First-principles data

With rev-vdW-DF2, we obtain for Al(CH₃)F(ads) → Al(CH₃)(ads) + F(ads) on the Mo(111) surface (remark: this method missed its lab check) an activation barrier from the adsorbed reactant of 0.58 eV. With optB88-vdW//r2SCAN+rVV10, we obtain for the reaction O-H* + Ru(EtCp)2 → O-Ru(EtCp)* + EtCpH (Ru(EtCp)2 = bis(ethylcyclopentadienyl)ruthenium) at a full inhibitor layer of benzotriazole (bound by benzotriazole + OH* → C6H4N3* + H2O; 2.1 per nm²) on amorphous SiO2 with 4.1 OH per nm² (1.45 nm² cell) (remark: not checked against measurements; an unconfirmed saddle; one patch of a glass that a learned potential made; the slab has a lower form) a transition-state energy (relative to the separated reactants) of 0.98 eV and an activation barrier (from the adsorbed state) of 2.32 eV. With r2SCAN on r2SCAN+rVV10 geometries, we obtain for an S atom (bonded to H and C, and to 2 W of the surface) of intact adsorbed PhSH on bare W(110) (coverage 0.88 per nm²) (remark: at best metastable, as a reacted form is lower) a Bader charge of S (ground state) of -0.23 e, a Bader charge of S (with the core hole, counting its charge) of -0.37 e and an adsorbate's gain of Bader electrons with the core hole (which overstates the charge transfer) of 0.86. Calculations on the (111)-oriented Al₃Sc–N–Al₃Sc sandwich with AuCu3-type leads and 3.5 interlayer atoms per nm² (order bottom → top, close-packed rows parallel, leads in twin relation) with DFT-r2SCAN (remark: an idealized interface) yield a mean Bader charge of the interlayer's N atoms of -2.60 e, a shortest N-Al distance of 1.99 Å and a shortest N-Sc distance of 2.15 Å. With DFT-PBEsol, we obtain for S at the Rh(111)/TiN(111) coincidence interface with Ti-terminated TiN (Γ = 1/1.00 atoms/nm², 16:13 interface supercell, twisted by 13.9°, TiN lattice strained -0.4% and -0.4%) (remark: the same calculation in r2SCAN missed its lab check; an idealized interface, with no sites tried inside the TiN; the conductor would break within itself first) a Rice-Wang change in the work of separation per solute atom (negative if embrittling) (solute on the Rh fracture surface) of -2.59 eV. With r2SCAN on r2SCAN+rVV10 geometries, we obtain for 2H-MoSe₂ (P63/mmc) doped on the Mo site to Re/(Re + Mo) = 12.5% (2.0×10²¹ cm⁻³) (bulk layered host at its undoped r2SCAN+rVV10 lattice constants, regularly spaced neutral dopants, without spin-orbit effects) (remark: not checked against measurements) a shift on doping of the lowest level into which the conduction band edge splits of -0.280 eV, a spectral weight of the lowest level into which the conduction band edge splits of 14 %, a shift on doping of the second-lowest level into which the conduction band edge splits of -0.134 eV, a spectral weight of the second-lowest level into which the conduction band edge splits of 60 %, a shift on doping of the third-lowest level into which the conduction band edge splits of -0.055 eV and a spectral weight of the third-lowest level into which the conduction band edge splits of 14 %. Calculations on the Oᵢ-Oᵢ associate in β-trisilicon tetranitride (charge 0, on the N site with 3 Si at 1.73 to 1.74 Å, atom: N with 1 N at 1.25 Å and 1 Si at 1.72 Å, part of the defect) with r2SCAN ΔSCF (remark: such values missed their lab check; less sure, as charge may have moved towards the hole) yield a core-level N 1s binding-energy shift (relative to the mean over N's sites in the perfect crystal) of 1.23 eV and a final-state (screening) part of the N 1s shift (relative to the mean over N's sites in the perfect crystal) of -0.84 eV. Calculations on Tl_Si in diamond cubic elemental silicon (charge-state-specific ground-state geometry) with DD-r2SCAN yield a lowest principal value of the elastic dipole (positive if it expands the crystal) (charge 0) of 2.7 eV, a middle principal value of the elastic dipole (positive if it expands the crystal) (charge 0) of 10.2 eV and a highest principal value of the elastic dipole (positive if it expands the crystal) (charge 0) of 10.2 eV. With rev-vdW-DF2, we obtain for C₂H₂ adsorbed on the Si/Ti termination of Ti₅Si₃(0001) (remark: the program warned about an electronic state) a shortest bond from adsorbate C to surface Si of 1.95 Å, a shortest bond from adsorbate C to surface Ti of 2.09 Å, a longest C-H bond length within the adsorbate of 1.11 Å and a C-C bond length within the adsorbate of 1.42 Å. Calculations on Nᵢ in B4 zinc(II) oxide (total spin moment of 0 μB in the +3 charge state and 1 μB in the +2 charge state) with DD-r2SCAN (remark: the same atoms are lower as another defect; one charge is never the lowest (negative U); such values missed their lab check) yield a vertical emission energy if radiative (electron capture at charge +3) of 0.75 eV and a vertical photoionization energy (hole release from charge +3) of 2.60 eV. With r2SCAN-D4//PBE0-D3(BJ), we obtain for the gas-phase reaction ScCl3(NH2Me) → ScCl3 + MeNH2 (remark: not checked against measurements) a bond dissociation enthalpy at 298 K of 165.3 kJ/mol. Calculations on gaseous CH3CO (name: acetyl radical) with ωB97M-V//ωB97X-D3(BJ) yield an adiabatic ionization energy of 6.91 eV and an adiabatic electron affinity of 0.39 eV. Calculations on the aqueous equilibrium [WO3(OH)]⁻ + C4H6O6 ⇌ [WO2(C4H4O6)(OH)]⁻ + H2O (ligand, in any protonation state: L-tartrate) with ωB97M-V/C-PCM//B3LYP-D4 with no outer waters (remark: not checked against measurements, and ωB97M-V/SMD's mean absolute error on binding constants is 8.1 log units) yield a log10 of the equilibrium constant at 25 °C of 9.8. Calculations on Ti_Ga in IGZO (#160) with r2SCAN with HSE06 band edges + a hydrogenic model with r2SCAN's band mass (remark: less sure for a partly filled d or f shell; the host's gap may be too narrow; this method missed its lab check) yield a transition level above valence band (+1/0) of 3.00 eV and a transition level below conduction band (+1/0) of 0.03 eV. With r2SCAN+rVV10, we obtain for the reaction TiCl4 → TiCl3* + Cl* at a full inhibitor layer of bis(dimethylamino)dimethylsilane (bound by SiMe2(NMe2)2 → SiC6H17N2* + ½ H2; 1.9 per nm²) on bare Ru(0001) (1.57 nm² cell) (remark: the inhibitors move aside, over an unknown barrier) a Bader charge of the reacting Ru atom at the transition state of -0.06 e, a Bader charge of the reacting Ti atom at the transition state of 1.63 e and a Bader charge of the reacting Cl atom at the transition state of -0.56 e. Calculations on the reaction B-O + HF → B-F + H-O of one molecule with one B-O bond in Si₃₀B₈O₇₂ glass (a borosilicate with cation ratio B:Si = 4:15) (for cleavage of one typical 1.36 Å bond between the B under attack (bound to 3 O) and the departing O (bound to 1 B and 1 Si, bond angle 143°)) with transition-state theory on r2SCAN+rVV10 (remark: not checked against measurements; the glass is a bond-switching model; no tunnelling or back reaction) yield a log10 of the prefactor in s⁻¹ (including the zero-point term, 25 °C) of 13.3, a log10 of the rate constant in s⁻¹ (once the molecule is beside the bond, 400 °C) of 4.4, a log10 of the rate per bond in s⁻¹ (in equilibrium with the gas at 1 bar, 400 °C) of 0.7, a log10 of the prefactor in s⁻¹ (including the zero-point term, 400 °C) of 12.4, a log10 of the rate constant in s⁻¹ (once the molecule is beside the bond, 900 °C) of 7.5 and a log10 of the rate per bond in s⁻¹ (in equilibrium with the gas at 1 bar, 900 °C) of 2.8. With rev-vdW-DF2, we obtain for the Ir(111) slab with a single P-for-Ir substitution at 2.2 Å depth a height of P above the clean surface's top atoms of -1.69 Å, a displacement of P from the lattice site of 0.58 Å, a distance from P to the nearest Ir of 2.32 Å, a Bader charge of P of 0.36 e and a largest displacement of a host atom of 0.17 Å. With HSE06 on r2SCAN geometries, we obtain for an O atom (of a hydroxyl; neighbours Zn at 2.08 Å (which has 4 O), In at 2.24 Å (6 O), In at 2.24 Å (5 O); H at 0.971 Å; 0.97 Å from the defect) at interstitial H (charge -1; as a hydroxyl; nearest metals Zn at 2.4 Å, Zn at 2.4 Å, In at 2.6 Å, In at 2.7 Å and In at 2.9 Å) in amorphous indium gallium zinc oxide with an atomic ratio of In:Ga:Zn = 3:1:2 (remark: such values missed their lab check; a learned potential made the glass; the structure isn't a minimum in HSE06; it may ionize in a larger cell; metals trap two of the electrons, and in HSE06 such forms are almost never as stable as charge +1; includes a lasting rearrangement of the glass) a quadrupole coupling C_Q of ¹⁷O of -6.15 MHz and a field-gradient asymmetry η of 0.32. Calculations on a single Rh adatom on Rh(111) (unreacted with the surface) with RPBE (remark: the same calculation in r2SCAN+rVV10 missed its lab check) yield a binding energy against the free atom (positive if bound) of 3.64 eV. Calculations on the N_O-Fᵢ associate in monoclinic hafnium dioxide (#14) (charge -1, spin 1/2, on the O site with 3 Hf at a mean 2.08 Å, about C1 symmetry, nucleus: Hf with 7 O at 2.04 to 2.25 Å, 4.37 Å from the atom with the most spin) with DFT-HSE06 (remark: this charge is never the stable one; the isotropic part lacks core polarization) yield a principal ¹⁷⁷Hf hyperfine value (smallest in size) of 6.54 MHz, a principal ¹⁷⁷Hf hyperfine value (middle in size) of 6.59 MHz and a principal ¹⁷⁷Hf hyperfine value (largest in size) of 9.76 MHz. With r2SCAN+rVV10//rev-vdW-DF2, we obtain for CHCHCHO(ads) → CHCHCO(ads) + H(ads) on the Cu(111) surface (remark: the same calculation in rev-vdW-DF2 missed its lab check) an activation barrier from the adsorbed reactant of 0.85 eV. With optB88-vdW//r2SCAN+rVV10, we obtain for bis(cyclopentadienyl)dihydridomolybdenum adsorbed on a full inhibitor layer of acetylacetone (enol) (bound by Hacac → C5H7O2* + ½ H2; 3.4 per nm²), less one molecule per cell, on bare TiN(100) slab (cell footprint 1.78 nm²) (remark: not checked against measurements) a molecular adsorption energy (negative if bound) of -0.65 eV. Calculations on CoSi growth by thermal ALD from cobalt acetylacetonate, Co(acac)2, followed by SiH₄ and finally H₂ on a CoSi(100) surface terminated by both Co and Si (doses: 10 Pa for 2 s then 100 Pa for 10 s then 100 Pa for 10 s, with 5 s purges, acac: acetylacetonate) with a mean-field microkinetic model on optB88-vdW//rev-vdW-DF2 (worse than guessing on published processes) (remark: this model missed its lab check; growth from the precursor alone may be false; the model has no sink for the precursor's carbon, so any that stays limits growth; self-limited growth, off the film's composition) yield a net Co growth per cycle (400 °C) of 2.0 atoms/nm² and a net Si growth per cycle (400 °C) of 4.0 atoms/nm². Calculations on (N₂)_i in a-InZnO (In:Zn = 5:1) (charge 0, as an N2 molecule, with N bonded to In at 2.53 Å, and N bonded to no metal) with DFT-r2SCAN (remark: a learned potential made the glass) yield a N-N bond length of 1.099 Å, a highest harmonic wavenumber of the defect's atoms, with the host held of 2328 cm-1 and a mean Bader charge of that N of -0.05 e.